{"formula": "O vacancy in low-density a-InGaZnO4 (density 5.24 g/cm³)", "case": "average over sites", "xc": "r2SCAN", "remark": "a learned potential made the glass; not checked against measurements", "lowest single-step vacancy migration energy, charge state +2 [eV]": 0.69}